Simulation summary

formula	case	method	remark	result
reaction Ru(CH3CH)Cp(CO)2* → RuCp(CO)2* + CH3CH* on Ru(10-11)	-	rev-vdW-DF2	a lower path, on which other bonds change too, may exist	magnitude of the transition state's imaginary frequency (rigid slab) 139 cm-1; zero-point correction to the forward barrier -0.06 eV
reaction Ir(cod)(Cp)* + O* → Ir(cyclo[CCHCHCHCH])(cod)* + OH* on Ir(211)	cod: 1,5-cyclooctadiene	rev-vdW-DF2	the barrier may be far too high, as the path may not begin at the reactant's lowest pose	magnitude of the transition state's imaginary frequency (rigid slab) 1369 cm-1